Simulation summary

Formula, Case, Theory, Remark, Electron affinity χ [eV]
Bi2MnTe4, "2D form, biaxial strain ε_∥ = +3%", SCAN, -, 4.60
GaInSSe, "2D form, biaxial strain ε_∥ = -1.5%", PBE, -, 4.47
P2Te2S, sheet, PBE+rVV10L, -, 3.87
Al2SeS, sheet, PBE+D3(BJ), doubtful, 4.01
yttrium iodide (YI3), "2D form, at the lattice parameters of SbI3", HSE06, -, 3.17
CdZnCl4, sheet, HSE06, -, 3.36
GaInS2, 2D form, LAK, doubtful, 3.66
IPPbSr, 2D form, PBE+D3, doubtful, 4.96